First-principles data

GaN(0001) with OH on three of every four top Ga atoms and H2O on the fourth, with adsorbed B2H6, coverage 0.95 per nm², reacted: split into B2OH6 (with OH from the surface, unbound) and H (on Ga), 1 B-H bond opened by rev-vdW-DF2//r²SCAN+rVV10 (remark: not checked against measurements; the slab has an unscreened polarization field; the surface is metastable, as it has a lower form; other products may be lower) -> reactive adsorption energy from the gas (negative if exothermic) -0.84 eV
MoO2Cl2 adsorbed on Si(100)-(2×1), with one Br on each dimer atom, coverage 0.85 per nm², reacted: MoO2Cl2Br (with Br from the surface, on Si) by ωB97M-V//r²SCAN+rVV10 (remark: not checked against measurements; other products may be lower) -> reactive adsorption energy from the gas (negative if exothermic) -0.32 eV
HBr on InP(100) (2×2) with P dimers each bearing a single H, coverage 0.72 per nm², reacted: split into Br (on In) and H (on P), 1 Br-H bond opened by RPBE-D3//r²SCAN+rVV10 (remark: not checked against measurements; other products may be lower) -> reactive adsorption energy from the gas (negative if exothermic) -1.10 eV
CF2 adsorbed on hydroxylated α-Al2O3(1-102), with 4.1 terminal OH and 4.1 bridging OH per nm², coverage 0.82 per nm², reacted: split into CF (on Al and O) and F (on Al), 1 C-F bond opened by RPBE-D3//r²SCAN+rVV10 (remark: not checked against measurements; other products may be lower) -> reactive adsorption energy from the gas (negative if exothermic) -3.48 eV
hexafluorobutadiene adsorbed on hydroxylated monoclinic HfO2(001), with 7.6 bridging OH per nm², coverage 0.95 per nm², reacted: C4HF6 (with H from the surface, on Hf and O) by ωB97M-V//r²SCAN+rVV10 (remark: not checked against measurements; other products may be lower) -> reactive adsorption energy from the gas (negative if exothermic) -1.69 eV
CF2 on AlN(10-10) (F on every top Al, H on every top N, one each), coverage 1.08 per nm², reacted: CF3 (with F from the surface, on Al) by r²SCAN+rVV10 (remark: not checked against measurements; other products may be lower) -> reactive adsorption energy from the gas (negative if exothermic) -0.52 eV
O3 on bare TiO2 anatase (001), coverage 0.78 per nm², reacted: split into O2 (on O and Ti) and O (on O and Ti), 1 O-O bond opened by ωB97M-V//r²SCAN+rVV10 (remark: the real surface's reconstruction is left out; the surface is metastable, as it has a lower form; other products may be lower) -> reactive adsorption energy from the gas (negative if exothermic) -1.96 eV
Ti(OiPr)4 adsorbed on bare Ti(0001), coverage 0.64 per nm², reacted: split into TiC9H20O3 (on Ti), H (on Ti) and C3H7O (on Ti), 1 Ti-O and 1 C-H bonds opened by vdW-DF2 (remark: the same calculation in r2SCAN+rVV10 missed its lab check; other products may be lower) -> reactive adsorption energy from the gas (negative if exothermic) -4.19 eV
adsorbed CO2 on bare Al(111), coverage 0.91 per nm², reacted: split into O (on Al) and CO (on Al), 1 C-O bond opened by rev-vdW-DF2 (remark: the same calculation in r2SCAN+rVV10 missed its lab check; other products may be lower) -> reactive adsorption energy from the gas (negative if exothermic) -1.82 eV
SiMe3(NMe2) adsorbed on bare diamond(100), with symmetric dimers (2×1), coverage 0.99 per nm², reacted: split into SiC4H12N (on C) and CH3 (on C), 1 Si-C bond opened by rev-vdW-DF2//r²SCAN+rVV10 (remark: the same calculation in r2SCAN+rVV10 missed its lab check; other products may be lower) -> reactive adsorption energy from the gas (negative if exothermic) -3.43 eV
OH on β-Si3N4(0001) with 6.0 Cl and 6.0 NH per nm², coverage 0.67 per nm², reacted: its O on 1 Si, Cl came loose from the slab, and in the surface 1 Si-Cl bond opened by RPBE-D3//r²SCAN+rVV10 (remark: not checked against measurements; other products may be lower) -> reactive adsorption energy from the gas (negative if exothermic) -1.50 eV
O2 on zincblende ZnS(110), H2S coverage one per top Zn with 1/3 dissociative (SH + H), coverage 0.82 per nm², reacted: split into OH2 (with H2 from the surface, on Zn) and O (on S), 1 O-O bond opened by ωB97M-V//r²SCAN+rVV10 (remark: not checked against measurements; other products may be lower) -> reactive adsorption energy from the gas (negative if exothermic) -2.83 eV
Si2H6 on the hydroxylated (111) surface of cubic bixbyite In2O3, 3.4 bridging OH nm⁻², coverage 0.56 per nm², reacted: split into 2 × SiH3 (on O), 1 Si-Si bond opened by rev-vdW-DF2//r²SCAN+rVV10 (remark: not checked against measurements; electrons probably enter the slab's conduction band, so it's sensitive to the cell and method; other products may be lower) -> reactive adsorption energy from the gas (negative if exothermic) -2.53 eV